DFT results

sodium tungstate (Na2WO4) (No. 121) by HSE06 -> E_f -2.12 eV atom⁻¹ [lab value: Na2WO4 (Fd-3m): formation enthalpy = -370.2 kcal/mol (298 K)]
Hf3Sn (Pm-3m) by r2SCAN -> ρ_calc 12.62 g cm⁻³, mean nearest-neighbor separation 3.122 Å, a-axis lattice constant 4.416 Å, Hf-site bond length averaged over the 12 nearest neighbours 3.122 Å
Mg3Zn2Sn (No. 123) by r2SCAN+rVV10 (remark: doubtful) -> near-Fermi-level density of states (DOS, window half-width ≈ 0.4 eV) 0.310 states/eV per atom
Ta3Au (No. 65) by PET-OMat-S (machine-learned potential) -> E_f -0.07 eV atom⁻¹